With DFT (PBEsol), we obtain for the (10-10) surface of Au2Cu3In (P-62m) (4.2 Å film) (remark: doubtful) a mean density of states in a window of roughly ±0.2 eV centred on EF of 0.276 states/eV per atom.

With DFT (PBEsol), we obtain for the (010) surface plane of monoclinic Si₃CSn₂ (Cm) (t_film = 5.8 Å) a mean density of states in a window of roughly ±0.2 eV centred on EF of 0.356 states/eV per atom.

With r²SCAN+rVV10, we obtain for the (100) surface plane of tetragonal TaIr (I4₁/amd) (t_film = 9.7 Å) a mean density of states in a window of roughly ±0.2 eV centred on EF of 0.719 states/eV per atom.

Calculations on the (101) surface plane of tetragonal Ti₄CoBi₂ (I4/mcm) (t_film = 6.5 Å) with DFT (r2SCAN) yield a mean density of states in a window of roughly ±0.2 eV centred on EF of 1.019 states/eV per atom.

With r²SCAN+rVV10, we obtain for the (110) surface plane of tetragonal Ti₂WRh (P4/mmm) (t_film = 6.6 Å) a mean density of states in a window of roughly ±0.2 eV centred on EF of 1.178 states/eV per atom.

With hybrid DFT (HSE06), we obtain for the (100) surface plane of orthorhombic YMn₂PN (Cmcm) (t_film = 5.4 Å) a mean density of states in a window of roughly ±0.2 eV centred on EF of 0.401 states/eV per atom, a spin polarisation near the Fermi level of 8.84 % and a highest spin moment of any atom of 3.545 Bohr magnetons.

Calculations on the (101) surface plane of tetragonal TiMo₂Ga₂ (P4/mbm) (t_film = 9.1 Å) with DFT-LDA (remark: doubtful: the cells may differ in a second way, such as a distortion that only some of them made, so their differences needn't come from the stated change) yield a mean density of states in a window of roughly ±0.2 eV centred on EF of 0.681 states/eV per atom.

With HSEsol, we obtain for the (101̄0) surface plane of trigonal Sc₃Ru₂Ir (P3̄m1) (t_film = 11.7 Å) a mean density of states in a window of roughly ±0.2 eV centred on EF of 0.401 states/eV per atom.

Calculations on Co2Pt3 (I4/mmm) with hybrid DFT (HSE06) yield a mean density of states in a window of roughly ±0.2 eV centred on EF of 0.397 states/eV per atom, a spin polarisation near the Fermi level of -37.04 % and a highest spin moment of any atom of 2.397 Bohr magnetons.

With DFT (PBEsol), we obtain for the (100) surface of Lu2Au2In (P4/mbm) (11.6 Å film) a mean density of states in a window of roughly ±0.2 eV centred on EF of 0.811 states/eV per atom.

Calculations on the (001) surface of CoPd2 (Immm) (12.1 Å film) with DFT (PBEsol) yield a mean density of states in a window of roughly ±0.2 eV centred on EF of 1.096 states/eV per atom, a spin polarisation near the Fermi level of -75.03 % and a highest spin moment of any atom of 2.060 Bohr magnetons.

Calculations on the (11-20) surface of AlSnS2 (R-3m) (5.2 Å film) with HISS yield a mean density of states in a window of roughly ±0.2 eV centred on EF of 0.306 states/eV per atom.

With DFT (r2SCAN), we obtain for Ni3Sn4 (R-3m) a mean density of states in a window of roughly ±0.2 eV centred on EF of 0.360 states/eV per atom.

With DFT (PBEsol), we obtain for PdNiAuIn2 (P3m1) a mean density of states in a window of roughly ±0.2 eV centred on EF of 0.472 states/eV per atom, a GH of 40.02 GPa, an E_Hill of 108.8 GPa, an elastic modulus C11 of 182.2 GPa, an elastic modulus C12 of 112.0 GPa and an elastic modulus C13 of 78.01 GPa.

With r²SCAN+SOC, we obtain for gamma-SrRh₂As₂ a mean density of states in a window of roughly ±0.2 eV centred on EF of 0.647 states/eV per atom.

Calculations on tetragonal Sr₃CaZn₂ (P4mm) with r²SCAN+SOC yield a mean density of states in a window of roughly ±0.2 eV centred on EF of 0.822 states/eV per atom.